Computed values

1. Cu2SrKF8 in I-4, No. 82: r²SCAN spontaneous magnetization 0.071 T, spin polarization of the density of states at the Fermi level -86 %
2. AlRb2Te3O12 in R-3m, No. 166: r²SCAN spontaneous magnetization 0.046 T, spin polarization of the density of states at the Fermi level -100 %